Task: estimate the HSE result for ordered CsSnBr₁.₅ClI₀.₅ in No. 38.
Answer: enthalpy of formation -1.36 eV/atom

Task: estimate the r²SCAN result for ZnSnBi₂ in No. 122.
Answer: enthalpy of formation 0.05 eV/atom

Q: What does r²SCAN give for Cu₃TaS₃Se in No. 160?
A: The enthalpy of formation is -0.71 eV/atom.

Q: What does PET-OMAD-S (machine-learned potential) give for Al₆N₃PAs₂ in No. 157?
A: The enthalpy of formation is -0.59 eV/atom.

Task: estimate the RPA@r2SCAN result for Ba₂PtSe in No. 123.
Answer: enthalpy of formation -1.54 eV/atom

Q: What does LDA give for Ni₃Al₂Si in No. 123 (remark: doubtful: it includes the strain energy of another functional's geometry)?
A: The enthalpy of formation is -0.65 eV/atom.

Q: What does r2SCAN+D3(BJ)-ATM+SOC give for Sr₂ZnBi₂ in No. 36?
A: The enthalpy of formation is -0.83 eV/atom.

Task: estimate the LDA result for W₃PN₂ in No. 155.
Answer: enthalpy of formation -0.24 eV/atom

Q: What does r²SCAN give for Rb₂SF₄Br₂ in No. 139?
A: The enthalpy of formation is -1.83 eV/atom.

Q: What does AM05 give for WAl in No. 129?
A: The enthalpy of formation is -0.10 eV/atom.

Task: estimate the r²SCAN result for NaAgCdSiO₄ in No. 82.
Answer: enthalpy of formation -1.83 eV/atom

Task: estimate the HSE result for BaZn in No. 166 (remark: doubtful: it includes the strain energy of another functional's geometry).
Answer: enthalpy of formation -0.17 eV/atom